Computed values

crystal, space group, case, functional, remark, result
TaNbZn4Tl2, No. 123, superlattice period 1 + 1, revTPSS, doubtful: it includes the strain energy of another functional's geometry, formation energy 0.1 eV/atom
HgP2, No. 194, -, PBEsol, doubtful, unit cell dimension c 14.09 angstrom